Simulation summary

compound & symmetry & theory & result \\
\hline
Rb3CeSm3S8 & R-3m & r2SCAN+rVV10 & NN Ce–S separation 2.74 angstrom; NN Sm–S separation 2.81 angstrom; NN Rb–S separation 3.33 angstrom \\
Mn3Pd4Cu & Fmmm & r2SCAN & NN Mn–Pd separation 2.66 angstrom; NN Pd–Cu separation 2.68 angstrom \\
LiDyGe & P-62m & r2SCAN & NN Li–Ge separation 2.68 angstrom; NN Dy–Ge separation 2.98 angstrom \\
Li3Tl & Fm-3m & r2SCAN & minimum Li–Li interatomic distance 2.88 angstrom; NN Li–Tl separation 2.88 angstrom \\
RhTe6Cl3 & R-3c & r2SCAN+rVV10 & NN Rh–Te separation 2.67 angstrom; NN Te–Cl separation 2.81 angstrom \\
Sr3Al2SnO9 & P-3m1 & r2SCAN & NN Al–O separation 1.88 angstrom; NN Sn–O separation 2.03 angstrom; NN Sr–O separation 2.73 angstrom \\
Sr2MnTiO6 & P4/mmm & r2SCAN+U & NN Mn–O separation 1.89 angstrom; NN Ti–O separation 1.93 angstrom; NN Sr–O separation 2.72 angstrom \\
Sc2Ti4In3C3 & C2/c & r2SCAN & NN Ti–C separation 2.12 angstrom; NN Sc–C separation 2.29 angstrom; minimum In–In interatomic distance 2.99 angstrom \\
BaMgVF6 & P-31c & r2SCAN+U & NN Mg–F separation 1.99 angstrom; NN V–F separation 2.09 angstrom; NN Ba–F separation 2.61 angstrom \\
Ca2Pd7InP3 & I-4m2 & r2SCAN & NN Pd–P separation 2.31 angstrom; NN Pd–In separation 2.84 angstrom; minimum Pd–Pd interatomic distance 2.84 angstrom; NN Ca–P separation 3.03 angstrom \\
L10 PdAu & - & r2SCAN & NN Pd–Au separation 2.84 angstrom \\
Cs2Co2PaO6 & P21/m & r2SCAN+U & NN Co–O separation 1.77 angstrom; NN Pa–O separation 2.11 angstrom; NN Cs–O separation 3.17 angstrom \\
TiV4Mo & F-43m & r2SCAN & minimum V–V interatomic distance 2.47 angstrom; NN Ti–V separation 2.91 angstrom; NN V–Mo separation 2.91 angstrom \\
C13H11ClN2O2 & P-1 & r2SCAN+rVV10 & NN H–N separation 1.05 angstrom; NN C–H separation 1.08 angstrom; NN O–N separation 1.23 angstrom; minimum C–C interatomic distance 1.35 angstrom; NN H–Cl separation 2.03 angstrom \\
K2Mg3GeAs4 & C222 & r2SCAN+rVV10 & NN Ge–As separation 2.51 angstrom; NN Mg–As separation 2.63 angstrom; NN K–As separation 3.50 angstrom \\
Na5Ce3Te8 & R-3m & r2SCAN+rVV10 & NN Ce–Te separation 3.10 angstrom; NN Na–Te separation 3.18 angstrom \\